Mn-Co-Pt-Ga compound MnCoPtGa in F-43m, cubic | PET-OMat-S (machine-learned potential) | bulk modulus: 165 GPa
lanthanum lutetium oxide LaLuO3 in P2/m, monoclinic, superlattice with a 1 + 1 repeat | PBEsol | mean electronic relative permittivity: 4.758 | long-wavelength refractive index (mean over directions): 2.181
SrCeN2 in R-3m | r²SCAN | formation energy: -1.45 eV/atom
post-perovskite MgGeO3 | PBEsol | median energy of the optical transitions: 10.25 eV
MgCu2SnSe2S2 in P222, orthorhombic, superlattice with a 2 + 2 repeat | r²SCAN | median energy of the optical transitions: 3.225 eV
strontium magnesium arsenide SrMg2As2 in I4/mmm, tetragonal | r²SCAN | electron effective mass: 0.27 m_e
magnesium silver tin telluride MgAg2SnTe4 in P-42m, tetragonal | r²SCAN | density: 5.378 g/cm³ | mean distance to the nearest neighbour: 2.787 Å | lattice constant a: 6.415 Å | lattice constant c: 6.520 Å | mean distance from Ag to its 4 nearest neighbours: 2.781 Å
rock-salt MgO | PBEsol+D3(BJ) | bulk modulus: 168 GPa [observed: bulk modulus = 162.2 GPa (periclase)]